DFT results

Formula & Space group & System & Theory & Remark & Defect formation energy [eV] \\
\hline
YRuRh$_2$C & P4/mmm, tetragonal & neutral vacancy on the Y sublattice ($\mathrm{V_{Y}}$), 30-atom cell, from the pure elements & DFT-PBEsol & - & 5.41 \\
Sn4S3Se4Te & Pm & neutral S vacancy (site 1 of 3), 24-atom cell, from the pure elements & DFT (LDA) & - & 1.47 \\
Ni$_3$Bi$_2$Se$_2$ & C2/m, monoclinic & neutral Se on the Bi site ($\mathrm{Se_{Bi}}$) (site 1 of 2), 28-atom cell, from the pure elements & DFT-HSE06 & doubtful: it includes the strain energy of another functional's geometry & 0.59 \\
IrPtCuAl & F$\bar{4}$3m, cubic & neutral vacancy on the Pt sublattice ($\mathrm{V_{Pt}}$), 32-atom cell, from the pure elements & DFT-r2SCAN & - & 1.73 \\